With r2SCAN meta-GGA, we obtain for Sn(Si) in ordered Ge0.9Si0.1 (space group I-4) (1 out of 4) a substitution energy of 0.28 eV.

With optB88-vdW, we obtain for Au(Pt) (site 2 of 2) in As2PtSi3 (space group P1) (1 out of 6) (remark: doubtful: it includes the strain energy of another functional's geometry) a substitution energy of 1.96 eV.

With HSE06 hybrid DFT, we obtain for As(Sb) (4-fold site) in strontium palladium copper antimonide Sr2PdCu4Sb3 (space group C222) (1 out of 9) a substitution energy of 0.12 eV.

With PBEsol+SOC, we obtain for the Fe-Co-Ni compound FeCoNi8 (space group P4/m) a magnetic moment per atom of 0.92 μB per atom.

Calculations on the (110) face of half-Heusler AsHfRh (d_slab = 10.6 Å) with r²SCAN+SOC yield an electron work function of 3.92 eV.

With HSE12s, we obtain for the (10-10) face of Hf-Co-Au compound Hf3Co2Au3 (space group P-62m) (d_slab = 12.0 Å) (remark: doubtful: it includes the strain energy of another functional's geometry) a surface energy of 2.48 J/m2.

Calculations on Ti2TaWCo8Ni4 (space group Fmm2) with r2SCAN meta-GGA yield a magnetic moment per atom of 0.28 μB per atom.

With MVS, we obtain for the Cr-Al compound Cr3Al4 (space group I4/mmm) a calculated band-gap energy of 0.00 eV.

With HSE06 hybrid DFT, we obtain for Fe4AlSi3 (space group P4/mmm) a density of states within about 0.4 eV of the Fermi energy of 0.152 states/eV per atom.

With r²SCAN+SOC, we obtain for a neutral Hf-on-Rh antisite in HfZr2Rh2NiAl3 (space group Cm) (27-atom cell, from the pure elements) (remark: doubtful: it includes the strain energy of another functional's geometry) a formation energy of 3.66 eV.

Calculations on NbPd8 (space group I4/mmm) with r2SCAN meta-GGA yield a density of states within about 0.4 eV of the Fermi energy of 0.773 states/eV per atom.

With r2SCAN meta-GGA, we obtain for the (010) surface of Sc2Ni2Zn (space group Immm) (5.1 Å film) an electron work function of 3.87 eV.

Calculations on neutral Va(In) (site 5 of 5) in Ga3In5Se4Te4 (space group Cm) (48-atom host supercell) with r²SCAN+rVV10 (remark: doubtful: the moment doesn't fit the electron count, so bands are partly filled on this k-mesh) yield a M_tot per cell of 0.749 μ_B and a highest spin moment of any atom of 0.151 μ_B.

With optB88-vdW, we obtain for the (100) surface of Sr2Pd2Al (space group Fdd2) (10.2 Å film) a density of states within about 0.2 eV of the Fermi energy of 0.697 states/eV per atom.

With DFT (PBEsol), we obtain for the (10-10) surface of Mg3Y2Au4 (space group P-3m1) (8.2 Å film) (remark: doubtful: the cells may differ in a second way, such as a distortion that only some of them made, so their differences needn't come from the stated change) a surface energy of 1.14 J/m2.

Calculations on neutral Th(Fe) in filled skutterudite Fe4P12Th (34-atom supercell, elemental reference states) with DFT (PBEsol) yield a formation energy of 6.91 eV.

Calculations on Te substituting for I in Li3ClI2 (space group Imm2) (1 in 10) with HSE06 hybrid DFT yield an a-axis lattice constant of 4.204 Å, a unit cell dimension b of 13.07 Å, a c of 6.167 Å, a ⟨d⟩ from the doped site to its 4 NNs of 2.793 Å and a ΔV/V (per-atom volumes) of -0.212 %.

With DFT (PBEsol), we obtain for neutral P(i) in lanthanum hafnium phosphide LaHfP2 (space group R-3m) (28-atom supercell, elemental reference states) a formation energy of 2.52 eV.

With DFT (PBEsol), we obtain for In(Sn) (site 2 of 3) in tin germanide Sn3Ge11 (space group R3m) (1 out of 9) a density of states within about 0.4 eV of the Fermi energy of 0.111 states/eV per atom.

Calculations on Nb10Se3O (space group Amm2) with rVV10 (remark: doubtful: the cell and its end members may not have kept one structure) yield a Nb5O2–Nb5Se2 mixing energy (I4/mmm endmembers as reference) of 49.64 meV per atom.

Calculations on the (10-10) face of magnesium nickel arsenide Mg2Ni3As (space group P6_3/mmc) (d_slab = 8.6 Å) with r2SCAN meta-GGA yield a density of states within about 0.2 eV of the Fermi energy of 0.593 states/eV per atom.

With r2SCAN meta-GGA, we obtain for ordered CoSi0.75Ge0.25 (space group Cm) a mass per unit volume of 6.835 g/cm³, a mean nearest-neighbour distance of 2.309 Å, an a-axis lattice constant of 11.18 Å, a unit cell dimension b of 3.615 Å, a c of 4.803 Å and an interaxial angle β in the conventional cell of 100.5 degrees.

Calculations on LaY4As5 (space group C2/m) with r2SCAN meta-GGA yield a minimum atomic pair distance r_min of 2.898 Å.

With DFT (PBEsol), we obtain for a (11-20)-oriented film of scandium palladium silicide ScPdSi (approximately 11 Å thick, indexed in the unit cell of the ordered structure) an a-axis lattice constant of 6.274 Å, a unit cell dimension b of 7.318 Å, a mean nearest-neighbour distance of 2.539 Å and a thickness between the outermost atoms of 8.512 Å.

Calculations on Sb substituting for V in TiVO4 (space group Pca21) (1 in 8) with PBE0 yield a M_tot per cell of 8 μ_B and a highest spin moment of any atom of 1.597 μ_B.

Calculations on Ti3Pt2NiGe3 (space group P3m1) with SOGGA yield a hole effective mass mh* harmonically averaged over directions of 0.821 m_0.

With HSE06 hybrid DFT, we obtain for the (010) surface of BaCuBiSe3 (space group P21/m) (8.3 Å film) a VBM depth below vacuum of 4.89 eV.

Calculations on a two-dimensional (2D) nanosheet of Ge8S3Se3Te2 (space group Cm) (1L) with DFT-LDA (remark: doubtful) yield an EA of 3.87 eV.

Calculations on the (001) face of NiSSe (space group P2_13) (d_slab = 14.2 Å) with DFT (PBEsol) yield a density of states within about 0.2 eV of the Fermi energy of 0.676 states/eV per atom.

With r2SCAN meta-GGA, we obtain for neutral P(In) (site 1 of 3) in ordered In0.5Al0.5P (space group Cm) (36-atom host supercell) an average outward breathing displacement of the defect's nearest neighbours of -0.104 Å and a maximum host-atom displacement of 0.358 Å.

With rVV10, we obtain for a two-dimensional (2D) nanosheet of BrCoSe (space group C2/m) (3L) a cleavage energy Ecl of 0.40 J/m2.

With DFT (PBEsol), we obtain for the Ru-Sn-Pb compound RuSnPb (space group Ima2) a cell volume per atom of 20.3 A^3/atom.